First-principles data

crystal, system, theory, remark, result
SiHCl3 on Si-terminated NbSi2(10-12) with 9.1 Cl atoms per nm² preadsorbed, 1.53 nm² cell, RPBE//rev-vdW-DF2, the same calculation in rev-vdW-DF2 missed its lab check on clean surfaces; the surface itself rearranges; the layer rearranges into a lower form than its reference; an adsorbed state may be short-lived; the layer has a lower arrangement that the search missed; the search may have missed a lower arrangement of the layer; may include a further rebuilding of the surface, adsorption energy (negative if bound) 0.26 eV; change in adsorption energy from the clean surface (positive if weaker) 0.05 eV
decomposition of surface-bound CH3CH2OH to surface-bound CH3CHOH and H on Ru(0001) with 11.8 coadsorbed F atoms per nm², 1.02 nm² cell, RPBE//rev-vdW-DF2, -, activation barrier from the adsorbed reactant 2.31 eV
a shorted capacitor of wurtzite Al0.86B0.14N (0001) between N-ended TiN(111) electrodes, "8 cation planes thick, ordered alloy with zigzag chains of the rarer cation, rock-salt TiN strained to fit the film, single domain", LDA on r2SCAN+rVV10 geometries, the same calculation in r2SCAN+rVV10 missed its lab check; an electrode reconstructed; an interface reacted; includes any change in the interface's bonding, change in the electron barrier on polarization switching (pointing away from the electrode minus toward it) 0.05 eV
AsGa, "Zn-vacancy pair (Zn_Ga–V_Ga), net spin 0 μB at charge -2 and 1 μB at charge -3", r²SCAN, the same atoms are lower as another defect; the spin is unsure; the pair isn't bound at some charges; this method missed its lab check, transition level above valence band (-2/-3) 0.46 eV; transition level below conduction band (-2/-3) 0.50 eV